[HSE06] RbLiRuO4 (P63): calculated VBM–CBM gap = 2.67 eV
[r2SCAN] Y₄Rh (I4/m): calculated VBM–CBM gap = 0.00 eV
[r2SCAN] Ce5Nd3N8 (R-3m) (remark: 4f levels left out): calculated VBM–CBM gap = 0.00 eV
[HSE06] Na2NpTeO7 (Ama2): calculated VBM–CBM gap = 3.48 eV
[r2SCAN] HfTiSnC (P6̄m2): calculated VBM–CBM gap = 0.00 eV
[HSE06] Tl3VBr7 (C2): calculated VBM–CBM gap = 0.12 eV
[HSE06] CaMg₂MnH₈ (P3̄m1): calculated VBM–CBM gap = 2.29 eV
[HSE06] LiPr₄CuO₈ (Cmmm) (remark: 4f levels left out): calculated VBM–CBM gap = 2.75 eV
[HSE06] CsIn₅Br₆ (C2/m): calculated VBM–CBM gap = 2.11 eV
[HSE06] Cs4YF7 (C2/m): calculated VBM–CBM gap = 6.92 eV
[HSE06] C₅H₅N₅O (P2₁/c): calculated VBM–CBM gap = 4.33 eV
[HSE06] Cu₂AsSeS₂ (Cmc2₁): calculated VBM–CBM gap = 0.00 eV
[HSE06] NbO₂ (P2/c): calculated VBM–CBM gap = 0.00 eV [observed: NbO2 (I41/a): band gap 0.88 eV]
[GW (G0W0@r2SCAN)] K₂TeOF₄ (Cmcm): calculated VBM–CBM gap = 8.41 eV
[HSE06] C3H7ClOSn (P21/c): calculated VBM–CBM gap = 4.11 eV
[r2SCAN+rVV10] PbTiOF₄ (Pbcm): calculated VBM–CBM gap = 3.99 eV
[HSE06] Sc2Fe6Ge3 (P-62m): calculated VBM–CBM gap = 0.00 eV
[r2SCAN] CuAu4In4 (I-42m): calculated VBM–CBM gap = 0.00 eV
[HSE06] ordered K₀.₅Na₀.₅BCl₄ (R3̄): calculated VBM–CBM gap = 7.49 eV
[r2SCAN+U] CsFe(SeO₄)₂ (P3̄m1): calculated VBM–CBM gap = 2.47 eV
[HSE06] K₂OsBr₄Cl₂ (C2/m): calculated VBM–CBM gap = 1.52 eV
[r2SCAN] Ca₂Ag₃F₈ (C2/m): calculated VBM–CBM gap = 0.00 eV
[r2SCAN] ordered PdGe₀.₅Si₀.₅ (P2₁/m): calculated VBM–CBM gap = 0.00 eV
[r2SCAN] MgMnCu₄Zn₂ (P4/mmm): calculated VBM–CBM gap = 0.00 eV